Simulation summary

crystal	case	theory	remark	result
P21/c phase of HfO₂	epitaxially strained to the (001) plane of the polar phase at -2% biaxial strain, in its own lowest-energy orientation	HSE06 on r2SCAN+rVV10 geometries	not checked against measurements	computed energy gap 5.79 eV
rutile TiO2 with 1 Sr for Ti and 2 F for O in 16 formula units	lowest arrangement found, stress-free, space group P1, the ideal rutile cell's axes a ≤ b	GGA-PBEsol	not checked against measurements; the rutile cell can't hold a distortion that may lower it	length of lattice vector a 4.642 Å; b-axis length 4.649 Å; cell length c 2.999 Å; V per formula unit 32.36 Å^3; max(abs(α − 90°), abs(β − 90°), abs(γ − 90°)) 0.9 degrees
the gas-phase reaction MoCl5 + SiH(OSiH3)3 → MoHCl4 + SiCl(OSiH3)3	second reactant: a molecular model of a hydride; surface modeled: silica	ωB97X-D3(BJ)	-	ΔrS(298 K, 1 bar) 32.5 J/(mol K); zero-point vibrational energy contribution to the heat of reaction -2.4 kJ/mol
amorphous In-Ga-Zn-O (In:Ga:Zn = 4:1:1)	H atom (of a hydroxyl; nearest O at 0.992 and 1.68 Å; its O has Ga at 1.99 Å (which has 5 O), In at 2.23 Å (6 O)) at interstitial H (charge -1; as a hydroxyl; nearest metals Ga at 2.5 Å, In at 2.6 Å, In at 2.7 Å, Ga at 2.8 Å and In at 3.1 Å)	r²SCAN	such values missed their lab check, which had only other elements; a learned potential made the glass; metals trap two of the electrons, and in HSE06 such forms are almost never as stable as charge +1; includes a lasting rearrangement of the glass	²H NMR quadrupolar coupling parameter C_Q 0.207 MHz; EFG asymmetry parameter η 0.04
Ta(NH₃)I₂* dissociation to Ta(NH₃)I* + I* over ε-TaN(101̄1) with N termination	-	RPBE//rev-vdW-DF2	this method puts whole depositions too far uphill	reaction energy for separately adsorbed reactants and products -0.21 eV
diamond cubic Si	nitrogen on a lattice site adjacent to carbon at an interstitial site, charge -1, C1 symmetry, local vibrational mode: the 3rd highest of 5	r²SCAN	-	harmonic ¹⁴N → ¹⁵N isotope shift for the defect N atom -2.0 cm⁻¹; harmonic vibrational frequency shift on substituting ¹³C for the defect's ¹²C -19.4 cm⁻¹
amorphous In-Zn mixed oxide with a molar In-to-Zn ratio of 1:2	O atom (neighbours Zn at 1.89 Å (which has 3 O), Zn at 1.99 Å (3 O), Zn at 2.03 Å (4 O), Zn at 2.31 Å (5 O), In at 2.64 Å (6 O); 2.53 Å from the defect) at an O vacancy (charge +1; the missing O was bonded to 3 Zn; nearest metals Zn at 1.7 Å, Zn at 1.8 Å, Zn at 2.1 Å, Zn at 2.9 Å and Zn at 3.2 Å)	r²SCAN	not checked against measurements; a learned potential made the glass; it may ionize in a larger cell; this form is never the stable one in HSE06	¹⁷O a_iso -39.2 MHz; smallest-magnitude principal component of the oxygen-17 hyperfine interaction -27.9 MHz; intermediate-magnitude principal value of the ¹⁷O hyperfine tensor -28.1 MHz; largest-magnitude principal value of the ¹⁷O hyperfine tensor -61.7 MHz
180° ferroelectric domain wall on (100) in tetragonal PbTiO₃	+1% in-plane biaxial strain, polar axis out of plane	GGA-PBEsol	the same calculation in r2SCAN+rVV10 missed its lab check	tanh-profile domain wall width, 2ξ 3.5 Å
amorphous Al₂O₃ surface with an OH density of 7.2 nm⁻²	bis(ethylcyclopentadienyl)ruthenium adsorbed on a full inhibitor layer of ethanol (bound by EtOH + OH* → C2H5O* + H2O; 5.4 per nm²), 1.11 nm² supercell, gas pressure 10 Pa	transition-state theory on HSE06-D3(BJ)//r2SCAN+rVV10	not checked against measurements; one patch of a glass that a learned potential made; the slab has a lower form; with estimated vibrations	log10 of the equilibrium fractional coverage of the molecular (non-dissociated) precursor state at 250 °C, ignoring its reactions -8.0
bare Rh(111)	F atom (bonded to C; one of 2 alike) of intact adsorbed CF2, coverage 1.01 per nm²	r2SCAN+rVV10	-	length of the F–C bond 1.36 Å; height z (z = 0 at the top heavy atom of the adsorbate-free surface) 2.5 Å
gas-phase ZnHBr fragmenting into ZnBr and atomic hydrogen	-	r2SCAN-D4//ωB97X-D3(BJ)	not checked against measurements	BDE at 0 K 3.27 eV
amorphous In-Zn mixed oxide with a molar In-to-Zn ratio of 1:3	O atom (neighbours Zn at 1.95 Å (which has 5 O), Zn at 1.96 Å (4 O), Zn at 1.97 Å (5 O), Zn at 1.97 Å (4 O)), defect-free, melt-quenched sample 2, broadened by 1 eV, energy scale aligned to the experimental peak of ZnO	LAK with a full core hole on r2SCAN geometries	not checked against measurements; a learned potential made the glass	O K-edge XANES peak height (absolute cross section, peak 1 of 3) 0.94 Mb; X-ray absorption cross-section σ at the 2nd of 3 O K-edge peaks 0.95 Mb; oxygen K-edge X-ray absorption cross section at peak 3 of 3 0.44 Mb
amorphous SiO2 with 4.1 OH per nm²	tricarbonyl(cycloheptatriene)molybdenum adsorbed on a full inhibitor layer of butylphosphonic acid (bound by BuPO3H2 + OH* → PC4H10O3* + H2O; 3.4 per nm²), less one molecule per cell,, 1.45 nm² cell	r2SCAN+rVV10	one patch of a glass that a learned potential made; the slab has a lower form	smallest separation between an H atom of the molecule and an O atom of an inhibitor 2.22 Å; height of the precursor Mo atom above the topmost heavy atom of the undisturbed layer -2.1 Å; q_Bader of the adsorbed molecule 0.00 e
InGaZnO₄ in a low-density amorphous state at 4.75 g/cm³	In atom (bonded to 5 O; 3.85 Å from the defect) at interstitial H (charge -1; as H on metal; nearest metals Ga at 1.5 Å, In at 3.0 Å, Ga at 3.2 Å, Ga at 3.4 Å and Ga at 3.5 Å)	HSE06 on r2SCAN geometries	such values missed their lab check, which had only other elements; a learned potential made the glass; usually not the lowest form at this charge	C_Q (e²qQ/h) of ¹¹⁵In -257 MHz
Ruddlesden-Popper Sr2TiO4 with 1 La for Sr and 1 Al for Ti in 4 formula units	lowest arrangement found, stress-free, space group Pmm2, the ideal Ruddlesden-Popper cell's axes a ≤ b, single domain at 0 K and fixed strain	r2SCAN+rVV10 with PBEsol's Born charges and ε∞	this method missed its lab check	b-axis relative permittivity between −1 and +1 MV/cm 43.8; induced dipole moment per unit volume along b in a 1 MV/cm field 3.79 μC/cm2; Wst (1 MV/cm, E ∥ b) 1.88 J/cm³
tetragonal P42/nmc HfO₂ with Gd substituting 6.25% of the cation sites and charge-compensating vacancies on 1.56% of the O sites	on a (001) polar-phase template at +2% epitaxial strain, in its own energetically favored orientation, one Hf₃₀Gd₂O₆₃ quasirandom configuration	DFT-LDA	the same calculation in r2SCAN+rVV10 missed its lab check; the tetragonal cell is distorted, and is tetragonal only on average	mean static dielectric constant at fixed strain 28.8; static relative permittivity perpendicular to the film plane, strain held fixed, 4-fold axis lying in the plane 27.0; minimum principal static dielectric constant (clamped, constant strain) 17.7; middle eigenvalue of the static dielectric tensor at fixed strain 26.5; maximum principal static dielectric constant, strain-clamped 42.2
wurtzite Al₀.₇₅Sc₀.₂₅N co-doped with Ca (2.08% of cation sites) and Zr (2.08% of cation sites)	zero external stress, random alloy modelled by one Al₃₄Sc₁₂ZrCaN₄₈ SQS	GGA-PBEsol	the same calculation in r2SCAN+rVV10 missed its lab check	high-frequency dielectric constant perpendicular to the c axis 5.33; ε∞ (E ∥ c) 5.59
the reaction SiCl2I2* → SiClI2* + Cl* on Si-terminated C49-TiSi2(021) (axes a < c < b)	-	r2SCAN+rVV10//rev-vdW-DF2	the same calculation in rev-vdW-DF2 missed its lab check; a lower path, on which other bonds change too, may exist	barrier height from the adsorbed reactant to the transition state 0.55 eV; ETS − E(gas-phase reactant) 0.06 eV
amorphous Ta₂O₅ surface with an OH density of 4.7 nm⁻²	reaction O-H* + Ru(tmm)(CO)3 → O-Ru(CO)3(tmm·H)* (Ru(tmm)(CO)3 = tricarbonyl(trimethylenemethane)ruthenium) at a full inhibitor layer of trimethoxy(propyl)silane (bound by Si(nPr)(OMe)3 + H* → SiC5H13O2* + CH4O; 1.6 per nm²), less one molecule per cell,, slab cell with a surface area of 1.27 nm²	r2SCAN+rVV10	one patch of a glass that a learned potential made; the slab has a lower form	Bader charge of the reacting O atom at the transition state -1.23 e; Bader charge of the reacting H atom at the transition state 0.58 e; Bader charge of the reacting Ru atom at the transition state 0.93 e; Bader charge of the reacting C atom at the transition state -0.15 e
interstitial H in a stack of monoclinic HfO2(010) between Pt(111) electrodes	1.7 Å from the electrode's outer plane at interface 1, 9.4×10¹³ per cm²	HSE	one site in one model; run without spin	ΔN_Bader of the electrode due to the defect (positive for electrons gained) -0.25; atoms-in-molecules (AIM) net charge on the hydrogen atom -0.26 e
gas-phase reaction Si(CH3)3(N(CH3)2) → Si(CH3)3(NCH3) + CH3	-	a collision-limit estimate on CCSD(T)//PBE0-D3(BJ) with Lindemann falloff	not checked against measurements	log k upper limit (base 10, k in s⁻¹) at 300 °C and 100 Pa N₂ -12.3
anatase TiO₂	iron incorporated on the titanium sublattice, charge +1, spin 3/2, about D2d symmetry, nucleus: Ti with 6 O at 1.91 to 2.01 Å, 3.8 Å from the atom with the most spin, mean of 4 alike	HSE	not checked against measurements; a lower, rearranged state exists	CQ(⁴⁷Ti) 16.8 MHz; EFG asymmetry parameter η 0.08
In₀.₅Ga₀.₅P(001)-(2×2), H-covered	reaction CH3(g) + H* → CH4(g) (abstraction by a radical) at a surface P atom, 1.28 nm² periodic cell with one H atom on every dimer	r2SCAN+rVV10	not checked against measurements; one random arrangement of the alloy	reactant adsorption energy (negative if bound) -0.11 eV; energy change on going from the separated reactants to the separated products -1.36 eV; energy of reaction from isolated reactants to adsorbed products, before any product desorbs -1.51 eV; energy cost of desorbing the gaseous product from the surface 0.15 eV
HI adsorbed on O-precovered Mo(110) with 10.7 O atoms per nm²	lateral cell area: 1.12 nm²	r2SCAN+rVV10//rev-vdW-DF2	the same calculation in rev-vdW-DF2 missed its lab check on clean surfaces; the layer has a lower arrangement that the search missed	surface binding energy of the adsorbate, Eb (negative if bound) -0.91 eV
zircon (ZrSiO₄)	vacant zirconium site, charge +1, spin 1/2, about C1 symmetry, nucleus: Zr with 8 O at 2.00 to 2.38 Å, 2.38 Å from the atom with the most spin	r2SCAN on HSE06 geometries	the state is in doubt; the isotropic part lacks core polarization; in a test radical the isotropic part was over 25% off the all-electron value	⁹¹Zr dipolar hyperfine term T (A∥ = a_iso + 2T) 0.37 MHz
isolated system of one neutral indium atom and one neutral osmium atom	most stable electronic state found	scalar-relativistic r2SCAN	-	E(HOMO) at a distance of 1.5 Å -4.37 eV; E(HOMO) at a distance of 1.6 Å -4.52 eV; E(HOMO) at a distance of 1.8 Å -4.38 eV; E(HOMO) at a distance of 2 Å -3.90 eV; E(HOMO) at a distance of 2.2 Å -4.51 eV; E(HOMO) at a distance of 2.4 Å -4.63 eV
rhombohedral Sb₂Te₃	chromium at an interstitial site	r2SCAN+rVV10	-	QTAIM charge of the Cr atom with the defect in the +1 charge state 0.86 e
H_i in a-In-Ga-O (In:Ga = 1:5)	q = +1, hydroxyl, r(O–Ga) = 1.96 Å, r(O–In) = 2.13 Å, r(H···O) = 1.76 Å for the next-nearest O	r²SCAN	a learned potential made the glass; this method's wavenumbers just missed their lab check	O-H stretching vibration wavenumber without anharmonic correction 3235 cm⁻¹; O–H bond length 0.989 Å; Bader atomic charge of H 0.63 e
amorphous Ga-Zn oxide (Ga:Zn = 1:5)	O atom (neighbours Zn at 1.91 Å (which has 4 O), Zn at 1.92 Å (5 O), Zn at 1.96 Å (4 O), Zn at 2.22 Å (5 O); 2.51 Å from the defect) at interstitial H (charge 0; as H on metal; nearest metals Zn at 1.8 Å, Zn at 1.8 Å, Zn at 2.7 Å, Zn at 2.9 Å and Zn at 2.9 Å)	r²SCAN	a learned potential made the glass; this form is never the stable one in HSE06	spin-up minus spin-down s-electron count in the atomic PAW sphere 0.002 electrons; p-projected spin density integrated over the atomic PAW sphere 0.080 electrons
gaseous FeCl2	name: iron dichloride	B2GP-PLYP-D3(BJ)//ωB97X-D3(BJ)	not checked against measurements	vertical ionization potential 10.43 eV; adiabatic ionisation energy 10.28 eV
O-site vacancy at the (100)-plane 180° domain wall in Pca2₁ orthorhombic ZrO₂	with the tetragonal pattern reversed and the polar layers in register, charge +2, defect at (0.25, 0.75, 0.25) of the non-polar parent's cell, 3-fold O site, one defect per 51 Å² of wall, wall moving with oxygen crossing the cation plane	r2SCAN+rVV10	not checked against measurements	total barrier to moving the same area of domain wall with no defect present 0.077 eV
HfO₂ with molybdenum on 6.25% of its cation sites and charge-compensating vacancies on 3.12% of its cation sites, in the polar orthorhombic Pca2_1 phase	zero external stress, random alloy modelled by one Hf₂₉Mo₂O₆₄ SQS	r2SCAN+rVV10	-	mean Bader charge on Mo atoms 2.85 e; mean Bader charge on Hf atoms 2.73 e; mean Bader charge on O atoms -1.32 e